Formula	Method	Density [g/cc]	Mean distance to the closest neighbouring atom [Å]	Unit cell dimension a [Å]	Average distance from Cu to its 8 nearest neighbors [Å]	lab value
Heusler Cu2InMn	GGA-PBEsol	8.718	2.638	6.093	2.638	density 8.24 g/cm³ (Heusler), a = 6.206 Å (L21, 298 K)